A neutral Cu self-interstitial (Cu_{i}) in Ca1 Cu2 Ge1 (P6_3/mmc) (32-atom cell) was studied in r²SCAN, where its largest displacement of a host atom equals 0.788 Å.
Within r²SCAN, a neutral B vacancy (site 4 of 5) in B5N2PAs2 (Cm) (30-atom cell) is found to have a largest displacement of a host atom of 0.638 Å.
Within r²SCAN, a neutral W monovacancy (V_{W}) in C2 Cr1 Nb2 W1 (P4mm) (24-atom cell) is found to have a largest displacement of a host atom of 0.075 Å.
Within r²SCAN, the neutral H interstitial (H_{i}) in Cu1 In1 Ni4 (F-43m) (24-atom cell) (remark: not the ground state; doubtful) is found to have a largest displacement of a host atom of 0.219 Å.
Within r²SCAN, the neutral H interstitial (H_{i}) in Mo1 N2 Ti2 Zr1 (P2/m) (24-atom cell) is found to have a largest displacement of a host atom of 0.030 Å.
Within r²SCAN, a neutral Bi self-interstitial (Bi_{i}) in Bi3 Ca2 Zn2 (P-1) (28-atom cell) is found to have a largest displacement of a host atom of 1.222 Å.
A neutral Hf self-interstitial (Hf_{i}) in As1 Bi2 Hf4 P1 (P-3m1) (32-atom cell) was studied in r²SCAN, where its largest displacement of a host atom equals 0.334 Å.
Within r²SCAN, the neutral H interstitial (H_{i}) in As4 Ni3 Pd1 Ti1 Zr2 (P1) (33-atom cell) is found to have a largest displacement of a host atom of 0.205 Å.
The neutral H interstitial (H_{i}) in Hg1 S5 Zn4 (I-4) (30-atom cell) was studied in r²SCAN, where its largest displacement of a host atom equals 0.460 Å.
Within r²SCAN, a neutral Ga self-interstitial (Ga_{i}) in B1 Ga1 N1 P1 (P3m1) (36-atom cell) is found to have a largest displacement of a host atom of 0.181 Å.
Within r²SCAN, a neutral Nb self-interstitial (Nb_{i}) in Nb3 Ni5 Sb5 (C2) (26-atom cell) is found to have a largest displacement of a host atom of 0.265 Å.
A neutral Ba self-interstitial (Ba_{i}) in As1 Ba1 O5 Sc1 (C2/c) (32-atom cell) was studied in HSE, where its largest displacement of a host atom equals 1.485 Å.